Computed values

formula  system  method  remark  relative energy (polar phase set to zero) [meV per 5-atom cell]
single quintuple layer of GaInS3 in the α-In2Se3 type with S-Ga-S-In-S atomic sheets from the bottom  energy zero: polar form, fourfold metal down, structure: polarization reversed, lattice relaxed for this structure  DFT-r2SCAN  not checked against measurements  554.87